Simulation summary

When pyrochlore Dy2Ru2O7 is calculated with r2SCAN shifted to the HSE06 gap, the direct absorption at 589 nm is 10 per μm and the efficiency of an ideal solar cell 0.5 μm thick by direct absorption is 21.3 %.

When cubic La3Au3Sb4 [I-43d] is calculated with r2SCAN+rVV10 shifted to the HSE06 gap, the direct absorption at 589 nm is 64 per μm and the efficiency of an ideal solar cell 0.5 μm thick by direct absorption is 24.2 %.

We ran r2SCAN+rVV10 shifted to the HSE06 gap on cubic CsUS3 [Pm-3m] and found that its direct absorption at 589 nm is 27 per μm and its efficiency of an ideal solar cell 0.5 μm thick by direct absorption is 31.4 %.

When UOS [P213] is calculated with r2SCAN shifted to the HSE06 gap, the direct absorption at 589 nm is 0.00 per μm and the efficiency of an ideal solar cell 0.5 μm thick by direct absorption is 15.3 %.

When ThNiSn [F-43m] is calculated with r2SCAN shifted to the HSE06 gap, the direct absorption at 589 nm is 54 per μm and the efficiency of an ideal solar cell 0.5 μm thick by direct absorption is 16.9 %.

When cubic Na8SnSb4 [Fd-3m] is calculated with r2SCAN+rVV10 shifted to the HSE06 gap, the direct absorption at 589 nm is 7.3 per μm and the efficiency of an ideal solar cell 0.5 μm thick by direct absorption is 23.2 %.

When cubic GeAs4S8 [F-43m] is calculated with r2SCAN shifted to the HSE06 gap, the direct absorption at 589 nm is 3.0 per μm and the efficiency of an ideal solar cell 0.5 μm thick by direct absorption is 13.6 %.

We ran r2SCAN shifted to the HSE06 gap on RbPd2H [Fd-3m] and found that its direct absorption at 589 nm is 5.3 per μm and its efficiency of an ideal solar cell 0.5 μm thick by direct absorption is 19.8 %.

We ran r2SCAN shifted to the HSE06 gap on cubic BiCu6O8 [Fm-3m] and found that its direct absorption at 589 nm is 36 per μm and its efficiency of an ideal solar cell 0.5 μm thick by direct absorption is 12.7 %.

When cubic K3PoF [Pm-3m] is calculated with r2SCAN+rVV10 shifted to the HSE06 gap, the direct absorption at 589 nm is 0.00 per μm and the efficiency of an ideal solar cell 0.5 μm thick by direct absorption is 7.5 %.

When cubic Cs2TeI6 [Fm-3m] is calculated with r2SCAN+rVV10 shifted to the HSE06 gap, the direct absorption at 589 nm is 0.00 per μm and the efficiency of an ideal solar cell 0.5 μm thick by direct absorption is 15.9 %.

When cubic Sr3SbI3 [Pm-3m] is calculated with r2SCAN+rVV10 shifted to the HSE06 gap, the direct absorption at 589 nm is 5.2 per μm and the efficiency of an ideal solar cell 0.5 μm thick by direct absorption is 24.0 %.

When NdCu3Fe4O12 [Im-3] is calculated with r2SCAN+U shifted to the HSE06 gap, the direct absorption at 589 nm is 0.00 per μm and the efficiency of an ideal solar cell 0.5 μm thick by direct absorption is 20.3 %.

When Sr3BiI3 [Pm-3m] is calculated with r2SCAN+rVV10 shifted to the HSE06 gap, the direct absorption at 589 nm is 6.1 per μm and the efficiency of an ideal solar cell 0.5 μm thick by direct absorption is 25.5 %.

When GdIrZn4 [F-43m] is calculated with r2SCAN shifted to the HSE06 gap, the direct absorption at 589 nm is 49 per μm and the efficiency of an ideal solar cell 0.5 μm thick by direct absorption is 22.3 %.

When cubic ordered Mg2Sn0.75Ge0.25 [Pm-3m] is calculated with r2SCAN shifted to the HSE06 gap, the direct absorption at 589 nm is 7.6 per μm and the efficiency of an ideal solar cell 0.5 μm thick by direct absorption is 4.5 %.

When cubic ordered In0.875Ga0.125P [F-43m] is calculated with r2SCAN+rVV10 shifted to the HSE06 gap, the direct absorption at 589 nm is 3.7 per μm and the efficiency of an ideal solar cell 0.5 μm thick by direct absorption is 30.0 %.

When RaPo [Fm-3m] is calculated with r2SCAN+rVV10 shifted to the HSE06 gap, the direct absorption at 589 nm is 0.00 per μm and the efficiency of an ideal solar cell 0.5 μm thick by direct absorption is 17.0 %.

When cubic Ba2OsO6 [Fm-3m] is calculated with r2SCAN shifted to the HSE06 gap, the direct absorption at 589 nm is 0.00 per μm and the efficiency of an ideal solar cell 0.5 μm thick by direct absorption is 10.5 %.

We ran r2SCAN+rVV10 shifted to the HSE06 gap on cubic CuAlCr4Te8 [F-43m] and found that its direct absorption at 589 nm is 35 per μm and its efficiency of an ideal solar cell 0.5 μm thick by direct absorption is 18.8 %.

When orthorhombic Rb2NaTiCl6 [Immm] is calculated with r2SCAN+U+rVV10 shifted to the HSE06 gap, the direct absorption at 589 nm is 0.00 per μm and the efficiency of an ideal solar cell 0.5 μm thick by direct absorption is 1.5 %.

When cubic Sr2ZnRhO6 [Fm-3m] is calculated with r2SCAN shifted to the HSE06 gap, the direct absorption at 589 nm is 38 per μm and the efficiency of an ideal solar cell 0.5 μm thick by direct absorption is 26.1 %.

When cubic Sc3Cu3Bi4 [I-43d] is calculated with r2SCAN shifted to the HSE06 gap, the direct absorption at 589 nm is 94 per μm and the efficiency of an ideal solar cell 0.5 μm thick by direct absorption is 16.8 %.

We ran r2SCAN shifted to the HSE06 gap on cubic Cu6GaO8Br [Fm-3m] and found that its direct absorption at 589 nm is 17 per μm and its efficiency of an ideal solar cell 0.5 μm thick by direct absorption is 17.3 %.